First-principles data

1. gas-phase reaction ZnCl(NH2) → Zn(NH2) + Cl: a collision-limit estimate on r2SCAN-D4//PBE0-D3(BJ) (remark: not checked against measurements) upper bound on log10(k∞/s⁻¹) at 200 °C -32.4, upper bound on log10(k∞/s⁻¹) at 300 °C -23.9, upper bound on log10(k∞/s⁻¹) at 400 °C -17.9
2. the gas-phase reaction [AgH]2 → 2 AgH: a collision-limit estimate on CCSD(T)//PBE0-D3(BJ) (remark: not checked against measurements) upper bound on log10(k∞/s⁻¹) at 200 °C 3.3, upper bound on log10(k∞/s⁻¹) at 300 °C 5.3, upper bound on log10(k∞/s⁻¹) at 400 °C 6.7
3. gas-phase reaction Mo(Me-amd)3 → Mo(Me-amd)2 + Me-amd, Me-amd: N,N'-dimethylacetamidinato: a collision-limit estimate on ωB97M-V//PBE0-D3(BJ) (remark: not checked against measurements) upper bound on log10(k∞/s⁻¹) at 200 °C -18.5, upper bound on log10(k∞/s⁻¹) at 300 °C -11.8, upper bound on log10(k∞/s⁻¹) at 400 °C -7.1
4. gas-phase reaction Zr(nPr)(NMe2)3 → Zr(NMe2)3 + nPr: a collision-limit estimate on ωB97M(2)//PBE0-D3(BJ) (remark: not checked against measurements) upper bound on log10(k∞/s⁻¹) at 200 °C -12.4, upper bound on log10(k∞/s⁻¹) at 300 °C -6.7, upper bound on log10(k∞/s⁻¹) at 400 °C -2.8
5. the gas-phase reaction InMe2(NEt2) → InMe2 + NEt2: a collision-limit estimate on ωB97M(2)//PBE0-D3(BJ) (remark: not checked against measurements) upper bound on log10(k∞/s⁻¹) at 200 °C -9.8, upper bound on log10(k∞/s⁻¹) at 300 °C -4.6, upper bound on log10(k∞/s⁻¹) at 400 °C -1.0
6. gas-phase reaction SiH2(NHtBu)2 → SiH(NHtBu)2 + H: a collision-limit estimate on ωB97M(2)//PBE0-D3(BJ) (remark: not checked against measurements) upper bound on log10(k∞/s⁻¹) at 200 °C -26.5, upper bound on log10(k∞/s⁻¹) at 300 °C -18.9, upper bound on log10(k∞/s⁻¹) at 400 °C -13.6
7. gas-phase reaction SeEtCl → SeCl + Et: a collision-limit estimate on PBE0-D3(BJ) (remark: not checked against measurements) upper bound on log10(k∞/s⁻¹) at 200 °C -9.2, upper bound on log10(k∞/s⁻¹) at 300 °C -4.3, upper bound on log10(k∞/s⁻¹) at 400 °C -1.0
8. gas-phase reaction Sc(NiPr2)3 → Sc(NiPr2)2 + NiPr2: a collision-limit estimate on r2SCAN-D4//PBE0-D3(BJ) (remark: not checked against measurements) upper bound on log10(k∞/s⁻¹) at 200 °C -16.9, upper bound on log10(k∞/s⁻¹) at 300 °C -10.2, upper bound on log10(k∞/s⁻¹) at 400 °C -5.5